- P-AuBr(001)/cubic GaSb(110) heterointerface: r2SCAN+rVV10 with HSE06 band edges barrier height for holes going from AuBr to GaSb -1.38 eV, barrier height for electrons going from GaSb to AuBr 0.512 eV
- orthorhombic NiGe(011)/orthorhombic AlInN2(110) [wurtzite (10-10)] stack: r2SCAN+rVV10 with HSE06 band edges (remark: this method failed a lab check: a barrier's change between two metals on one substrate) n-SBH 0.269 eV, p-SBH 2.25 eV
- TiO2(112) [I41/amd] covered by tetragonal ZnSnP2(100): r2SCAN+rVV10 work of separation 0.672 J/m^2, shortest interfacial contact distance 2.02 Å, potential step due to the interface dipole -0.399 eV
- tetragonal WO3(001)/antifluorite Na2O(110) heterointerface: r2SCAN+rVV10 with HSE06 band edges barrier height for holes going from WO3 to Na2O -1.89 eV, barrier height for electrons going from Na2O to WO3 -3.82 eV
- Ir3Sb/a-Al2O3: r2SCAN (remark: a learned potential made the glass) Φm of the separated electrode 4.52 eV, unrelaxed Wad 0.323 J/m^2
- trigonal CaZn2As2(0001) covered by hexagonal Sr(0001), fit 3: r2SCAN+rVV10 shortest interfacial contact distance 3.11 Å, potential step due to the interface dipole -1.11 eV
- P63/mmc MoS2(0001) on I-42d CuGaSe2(101): r2SCAN+rVV10 work of separation 0.253 J/m^2, shortest interfacial contact distance 2.28 Å, potential step due to the interface dipole -0.294 eV
- cubic ZnAl2O4(110)/cubic InP(110) heterointerface: r2SCAN+rVV10 with HSE06 band edges barrier height for holes going from ZnAl2O4 to InP -2.98 eV, barrier height for electrons going from InP to ZnAl2O4 1.67 eV
- cubic BaSnO3(100) covered by cubic YMg(100): r2SCAN+rVV10 (remark: this method failed a lab check: work of separation) work of separation 4.81 J/m^2
- L-Mg2NF(101)/rhombohedral RbLuSe2(0001) heterointerface: r2SCAN+rVV10 with HSE06 band edges barrier height for holes going from Mg2NF to RbLuSe2 -2.38 eV, barrier height for electrons going from RbLuSe2 to Mg2NF -1.37 eV
- tetragonal CsAuCl3(112)/orthorhombic GeS(001) heterointerface: r2SCAN+rVV10 with HSE06 band edges barrier height for holes going from CsAuCl3 to GeS -0.769 eV, barrier height for electrons going from GeS to CsAuCl3 -1.62 eV
- face-centered cubic Au(110)/rhombohedral RbTmS2(10-14) stack: r2SCAN+rVV10 with HSE06 band edges (remark: this method failed a lab check: a barrier's change between two metals on one substrate; 4f levels left out) n-SBH 1.06 eV, p-SBH 2.12 eV